First-principles data

compound, system, method, remark, result
otherwise H-covered Si(001)-2×1, "reaction PH3(g) → PH2* + H* (dissociative adsorption) at the two atoms of one dimer (bare Ge and bare Ge), 2.36 nm² cell", transition-state theory on HSE06-D3(BJ)//r²SCAN+rVV10, r2SCAN+rVV10 missed its lab check on barriers, "log10 of the reaction rate per free site in s⁻¹ from the gas at 1 Torr and 400 °C 4.0; log10 of the reaction rate per free site in s⁻¹ from the gas at 1 Torr and 600 °C 3.6; log10 of the reaction rate per free site in s⁻¹ from the gas at 1 Torr and 800 °C 3.5; log10 of the reaction rate per free site in s⁻¹ from the gas at 1 Torr and 1000 °C 3.4; base-10 logarithm of the rate constant (s⁻¹) at 400 °C, with the adsorbed state as the initial state 6.6; base-10 logarithm of the rate constant (s⁻¹) at 600 °C, with the adsorbed state as the initial state 7.9"
H-terminated Ge(110) except at the reaction site, "reaction SnH4(g) → SnH3* + H* (dissociative adsorption) at two bonded surface atoms (bare Ge and bare Ge), 1.36 nm² surface cell", transition-state theory on rev-vdW-DF2//r²SCAN+rVV10, r2SCAN+rVV10 missed its lab check on barriers, "log10 of the reaction rate per free site in s⁻¹ from the gas at 1 Torr and 300 °C 1.2; log10 of the reaction rate per free site in s⁻¹ from the gas at 1 Torr and 400 °C 1.3; log10 of the reaction rate per free site in s⁻¹ from the gas at 1 Torr and 500 °C 1.5; base-10 logarithm of the rate constant (s⁻¹) at 300 °C, with the adsorbed state as the initial state 8.3; base-10 logarithm of the rate constant (s⁻¹) at 400 °C, with the adsorbed state as the initial state 8.9; base-10 logarithm of the rate constant (s⁻¹) at 500 °C, with the adsorbed state as the initial state 9.3"
"H/Si(001)-(2×1), H-covered everywhere but the reaction site", "reaction SiH2Cl2(g) → SiHCl2* + H* (dissociative adsorption) at the two atoms of one dimer (bare Si and bare Si), 2.36 nm² surface cell", transition-state theory on HSE06-D3(BJ)//r²SCAN+rVV10 with a ωB97M-V cluster correction, r2SCAN+rVV10 missed its lab check on barriers, "log10 of the reaction rate per free site in s⁻¹ from the gas at 1 Torr and 400 °C 2.4; log10 of the reaction rate per free site in s⁻¹ from the gas at 1 Torr and 600 °C 2.2; log10 of the reaction rate per free site in s⁻¹ from the gas at 1 Torr and 800 °C 2.1; log10 of the reaction rate per free site in s⁻¹ from the gas at 1 Torr and 1000 °C 2.1; base-10 logarithm of the rate constant (s⁻¹) at 400 °C, with the adsorbed state as the initial state 10.8; base-10 logarithm of the rate constant (s⁻¹) at 600 °C, with the adsorbed state as the initial state 11.1"
single-silanol-terminated (101) surface of α-cristobalite SiO2 with a hydroxyl density of 4.9 nm⁻², "etch step (*O)3SiF + HBr(g) → (*O)2SiBrF + *OH (HBr breaking the Si-O back bond), 1.63 nm² surface cell", transition-state theory on rev-vdW-DF2//r²SCAN+rVV10, r2SCAN+rVV10 missed its lab check on barriers, "log10 of the reaction rate per free site in s⁻¹ from the gas phase at 1 Torr and 25 °C -16.7; log10 of the reaction rate per free site in s⁻¹ from the gas phase at 1 Torr and 250 °C -8.6; log10 of the reaction rate per free site in s⁻¹ from the gas phase at 1 Torr and 600 °C -4.3; log10 of the forward rate constant (s⁻¹) at 25 °C, starting from the adsorbed reactant -10.9; log10 of the forward rate constant (s⁻¹) at 250 °C, starting from the adsorbed reactant -1.1; log10 of the forward rate constant (s⁻¹) at 600 °C, starting from the adsorbed reactant 4.1"